| crystal | case | theory | remark | result |
|---|---|---|---|---|
| unsupported 8-cation-layer (101) slab cleaved from ferroelectric o-HfO2 (Pca21) | polar axis c, with 3 HCl taken up on each face per 36 Å² cell, faces named by its polarization as cut | r2SCAN+rVV10 | not checked against measurements; the film left that phase as it relaxed, and what it became depends on the search | out-of-plane distance between metal-ion layers 7 and 8, numbered from the positively poled face 1.934 Å |
| a free-standing (011) film of 8 cation layers cut from polar orthorhombic (Pca21) Hf0.5Zr0.5O2 | polar axis c, Hf and Zr in alternate planes, with 1 × (OH⁻ added on the positive face and H⁺ added on the negative face) per 37 Å² cell | r2SCAN+rVV10 | not checked against measurements | out-of-plane distance between metal-ion layers 7 and 8, numbered from the positively poled face 1.608 Å |
| a free-standing (101) film of 12 cation layers cut from polar orthorhombic (Pca21) ZrO2 | polar axis c, with 1 × (F⁻ added on the positive face and O replaced by F on the negative face) per 37 Å² cell | r2SCAN+rVV10 | not checked against measurements | out-of-plane distance between metal-ion layers 7 and 8, numbered from the positively poled face 1.825 Å; out-of-plane distance between metal-ion layers 8 and 9, numbered from the positively poled face 1.842 Å; out-of-plane distance between metal-ion layers 9 and 10, numbered from the positively poled face 1.800 Å; out-of-plane distance between metal-ion layers 10 and 11, numbered from the positively poled face 1.937 Å; out-of-plane distance between metal-ion layers 11 and 12, numbered from the positively poled face 1.655 Å |